DFT results

Q: What does r2SCAN give for an O atom (bonded to 2 In and 2 Zn; 3.20 Å from the defect) at an O vacancy with one H 2.9 Å away (charge -1; as H on metal; the missing O was bonded to 4 Zn; the metals nearest to the vacant site are Zn at 1.5 Å, Zn at 1.6 Å, Zn at 1.8 Å, Zn at 2.3 Å and Zn at 3.2 Å) in amorphous In-Zn-O with In:Zn = 1:2 (remark: such values missed their lab check; a learned potential made the glass; it may ionize in a larger cell; metals trap two of the electrons, and in HSE06 such forms are almost never as stable as charge +1; the sign means little, as η is near 1)?
A: The ¹⁷O C_Q is -2.44 MHz and the η_Q is 0.95.

Task: estimate the r2SCAN result for an O atom (bonded to 1 Ga and 3 Zn; 3.18 Å from the defect) at an O vacancy (charge +2; the missing O was bonded to 3 In and 1 Zn; nearest metals In at 2.3 Å, In at 2.3 Å, In at 2.4 Å, Zn at 2.8 Å and Zn at 3.3 Å) in amorphous indium gallium zinc oxide with an atomic ratio of In:Ga:Zn = 2:1:3 (remark: such values missed their lab check; a learned potential made the glass).
Answer: ¹⁷O C_Q 2.91 MHz and η_Q 0.59

Task: estimate the LAK on r2SCAN geometries result for an O atom (bonded to 1 In and 2 Ga; 2.98 Å from the defect) at interstitial H (charge -1; as a hydroxyl; nearest metals Zn at 2.3 Å, Ga at 2.3 Å, In at 2.5 Å, Ga at 2.8 Å and Ga at 3.0 Å) in amorphous indium gallium zinc oxide with an atomic ratio of In:Ga:Zn = 1:4:1 (remark: such values missed their lab check; a learned potential made the glass; metals trap two of the electrons, and in HSE06 such forms are almost never as stable as charge +1).
Answer: ¹⁷O C_Q 4.60 MHz